Calculations on Sr2SnO4 (P42/ncm) with LDA (remark: doubtful: it includes the strain energy of another functional's geometry) yield a formation energy of -2.76 eV/atom. Calculations on Mg2Cd2SeTe3 (Pm) with vdW-DF3-opt2 yield a formation energy of -0.68 eV/atom. Calculations on ScCuSnS₃ (scandium copper tin sulfide) (Cmc2₁) with r²SCAN yield a formation energy of -1.15 eV/atom. Calculations on intermetallic IrRh₅Al₈ (P2/m) with GGA-PBEsol yield a formation energy of -0.87 eV/atom. With HSE, we obtain for Zr3Ni4BiAsSb2 (I222) a formation energy of -0.74 eV/atom. Calculations on intermetallic ZrNbGa (I4/mmm) with SevenNet-0 (machine-learned potential) yield a formation energy of -0.38 eV/atom. Calculations on intermetallic Cu₈Ni₄InSn₃ (I4mm) with r²SCAN yield a formation energy of -0.01 eV/atom. With optB88-vdW, we obtain for intermetallic Ir₂ZnAl (Fm3̄m) (remark: doubtful: it includes the strain energy of another functional's geometry) a formation energy of -0.60 eV/atom. Calculations on intermetallic HfZrAg (P4/mmm) with LDA (remark: doubtful: it includes the strain energy of another functional's geometry) yield a formation energy of -0.11 eV/atom. Calculations on Ge₅Si (P6̄2m) with HSE yield a formation energy of 0.02 eV/atom. Calculations on lutetium tungstate (C2/c) with GGA-PBEsol yield a formation energy of -2.66 eV/atom. Calculations on Pb₄AtI₇ (Cm) with rVV10 yield a formation energy of -0.96 eV/atom.